DFT results

With LDA, we obtain for Al2GaPAs2 (I-4m2) a volume of 22 Å³ per atom. When unstrained In2O3 (cubic, Ia-3) is measured, the electron mass is 0.3 m_e. Calculations on bixbyite In2O3 (Ia-3) (under biaxial strain of -1% in the (001) plane) with r2SCAN yield a mean electron mass of 0.20 electron masses.